Task: estimate the r2SCAN meta-GGA result for Pca2₁ ZrO₂ with Ba on 6.25% and Ta on 12.5% of the cation sites (cell and ions relaxed to zero stress, single Zr₂₆Ta₄Ba₂O₆₄ SQS cell, single-domain state, 1 along the long axis, 3 along P measured from the fluorite phase) (remark: not checked against measurements).
Answer: elastic stiffness coefficient c11 (Voigt notation) 247 GPa, elastic stiffness coefficient c22 (Voigt notation) 319 GPa, elastic stiffness coefficient c33 (Voigt notation) 306 GPa, elastic stiffness coefficient c23 (Voigt notation) 100 GPa, elastic stiffness coefficient c13 (Voigt notation) 64 GPa and elastic stiffness coefficient c12 (Voigt notation) 91 GPa

Task: estimate the r2SCAN meta-GGA result for polar orthorhombic (Pca21) ZrO2 with Al on 3.12% of the cation sites and V on 3.12% of the cation sites (stress-free, one quasi-random Zr30AlVO64 cell, single domain, axis 1 the long one and 3 along the polarization as counted from fluorite) (remark: not checked against measurements).
Answer: elastic stiffness coefficient c11 (Voigt notation) 285 GPa, elastic stiffness coefficient c22 (Voigt notation) 367 GPa, elastic stiffness coefficient c33 (Voigt notation) 374 GPa, elastic stiffness coefficient c23 (Voigt notation) 125 GPa, elastic stiffness coefficient c13 (Voigt notation) 86 GPa and elastic stiffness coefficient c12 (Voigt notation) 111 GPa

Task: estimate the r2SCAN+rVV10 result for wurtzite ZnO doped with Ce (4.17% of cation sites), charge-compensated by cation vacancies (4.17% of cation sites) (0 GPa, Zn₄₄Ce₂O₄₈ quasirandom supercell, single configuration, one polar domain) (remark: not checked against measurements).
Answer: elastic stiffness coefficient c11 (Voigt notation) 191 GPa, elastic stiffness coefficient c12 (Voigt notation) 118 GPa, elastic stiffness coefficient c13 (Voigt notation) 106 GPa, elastic stiffness coefficient c33 (Voigt notation) 212 GPa and elastic stiffness coefficient c44 (Voigt notation) 35 GPa

Q: What does r2SCAN+rVV10 give for polar orthorhombic (Pca21) HfO₂ with Eu on 18.8% of the cation sites and compensating vacancies on 4.69% of the O sites (cell and ions relaxed to zero stress, single Hf₂₆Eu₆O₆₁ SQS cell, single-domain state, 1 along the long axis, 3 along P measured from the fluorite phase) (remark: not checked against measurements; the polar phase is strongly distorted; a more distorted form of the stress-free polar phase is lower)?
A: The elastic stiffness coefficient c11 (Voigt notation) is 327 GPa, the elastic stiffness coefficient c22 (Voigt notation) is 369 GPa, the elastic stiffness coefficient c33 (Voigt notation) is 360 GPa, the elastic stiffness coefficient c23 (Voigt notation) is 126 GPa, the elastic stiffness coefficient c13 (Voigt notation) is 113 GPa and the elastic stiffness coefficient c12 (Voigt notation) is 132 GPa.

Task: estimate the r2SCAN meta-GGA result for wurtzite GaN with Li on 8.33% of the cation sites and Zr on 16.7% of the cation sites (stress-free, one quasi-random Ga36Zr8Li4N48 cell, single domain) (remark: not checked against measurements).
Answer: elastic stiffness coefficient c11 (Voigt notation) 278 GPa, elastic stiffness coefficient c12 (Voigt notation) 122 GPa, elastic stiffness coefficient c13 (Voigt notation) 101 GPa, elastic stiffness coefficient c33 (Voigt notation) 248 GPa and elastic stiffness coefficient c44 (Voigt notation) 76 GPa